Task: estimate the r2SCAN+rVV10 result for one Ne atom in vitreous GeS2 (remark: not checked against measurements; a learned potential made the glass; in some cells a lower site may be missing).
Answer: dissolution energy at the most favourable site (referenced to the free gas, negative for binding, 5-cell median) -0.12 eV and dissolution energy at the most favorable site including zero-point energy (referenced to the free gas, negative for binding, median across 5 cells) -0.12 eV

Task: estimate the PBE0-D3(BJ) on r2SCAN+rVV10 geometries result for one Kr atom in vitreous Ga2O3 (remark: not checked against measurements; a learned potential made the glass).
Answer: dissolution energy at the most favourable site (referenced to the free gas, negative for binding, 5-cell median) 1.36 eV